When Mg(OH)2(0001) (P-3m1) on top of Al(111) (Fm-3m) is calculated with r²SCAN+rVV10 (remark: this method missed its lab check), the electronic contribution to the film's out-of-plane dielectric constant is 2.55.
When La2Si2O7(001) (P2_1/c) on top of Fe(100) (Im-3m) is calculated with r²SCAN+rVV10 (remark: carriers leaked into the film; this method missed its lab check), the electronic contribution to the film's out-of-plane dielectric constant is 3.27.